First-principles data

NbZrTa2N4 (Pmm2), on the lattice of HfZrTa2N4 by vdW-DF3-opt2 → density of states N(E) averaged over approximately E$_F$ ± 0.2 eV 0.340 states/eV per atom